## Zr5CN4 in No. 187
vdW-DF-cx results
volume: 12 Å³/atom

## AlGa2As3 in No. 20
DFT-LDA results
hole mass (harmonic mean over directions): 0.131 m_e
shear modulus (Hill average): 44.74 GPa
Young's modulus (Hill average): 111.7 GPa
Poisson's ratio (Hill average): 0.248
Vickers hardness (empirical estimate): 6.756 GPa

## WPbCa2O6 in No. 12
MACE-MPA-0 (machine-learned potential) results
bulk modulus: 103 GPa

## BaCF in No. 12, +2.4% (001) biaxial strain, out-of-plane dimension fixed
PET-MAD-S 1.6 (machine-learned potential) results
energy relative to the unstrained cell: 8.043 meV/atom
mean in-plane stress, positive in tension: 2.338 GPa

## HfSr2O4 in No. 55, biaxially strained by -1.5% in the (001) plane
HSE06 hybrid DFT results
calculated band gap: 5.0 eV

## beta-MoZnO4
PET-OMAD-S (machine-learned potential) results
mean lattice thermal conductivity at 300 K: 3.613 W/(m K)
mean lattice thermal conductivity at 300 K with a single isotope of each element: 3.647 W/(m K)

## Al3As2Sb in No. 156
r2SCAN meta-GGA results
hole mass (harmonic mean over directions): 0.300 m_e

## SnMo3Ti3Ge in No. 146
PET-MAD-S 1.6 (machine-learned potential) results
volume: 16 Å³/atom

## Pd5Ti in No. 65
EAM (force field) results
volume: 15 Å³/atom

## CoMg2Sr3O6 in No. 5
SCAN+rVV10 results
remark: doubtful: it includes the strain energy of another functional's geometry
energy of formation: -2.7 eV/atom

## Sc2HfN in Immm, +1.2% biaxial strain in the (001) plane
GGA-PBEsol results
remark: without LO-TO splitting
top optical phonon: 506 cm-1

## BeSe in No. 164
N12 results
remark: doubtful: it includes the strain energy of another functional's geometry
energy relative to the zinc blende structure: 45.05 meV/atom

## SrCa3Pb6Ga2 in R3m, on the lattice of SrCa3Mg6Ga2
GGA-PBEsol results
remark: doubtful
density of states within about 0.4 eV of the Fermi level: 0.464 states/eV per atom

## GaHg2AgS4 in No. 121
PET-OMat-S (machine-learned potential) results
lowest optical phonon at the zone centre (negative if imaginary): 29.45 cm⁻¹

## CuV2 in No. 69, cell parameters taken from V2Pd
r2SCAN+SOC results
remark: without LO-TO splitting
top optical phonon: 283 cm-1

## RhTiLiGe in No. 216
RPA@r2SCAN results
energy of formation: -0.7 eV/atom

## Li2SnGeSe3S in Cm, -0.8% biaxial strain in the (100) plane
r2SCAN meta-GGA results
energy relative to the unstrained cell: 0.697 meV/atom
mean in-plane stress, positive in tension: -0.570 GPa

## Hg2La3 in No. 139
r2SCAN+SOC results
energy of formation: -0.5 eV/atom

## CoMoVTi in No. 44
r2SCAN meta-GGA results
density of states within about 0.4 eV of the Fermi level: 0.729 states/eV per atom

## NaKCsAs in No. 164
r2SCAN meta-GGA results
lowest optical phonon at the zone centre (negative if imaginary): 39.97 cm⁻¹

## Ti2Ta2CN3 in No. 156
GGA-PBEsol results
volume: 10 Å³/atom

## YScIn2N4 in R-3m
r2SCAN meta-GGA results
remark: doubtful: two programs disagree under PBEsol
mean electron mass: 0.22 m_e

## FeYSr2O6 in No. 225
HSEsol results
remark: not the ground state
calculated band gap: 2.2 eV

## Zn5S2SeTe2 in No. 8, biaxially strained by +1% in the (001) plane
HSE06 hybrid DFT results
calculated band gap: 2.0 eV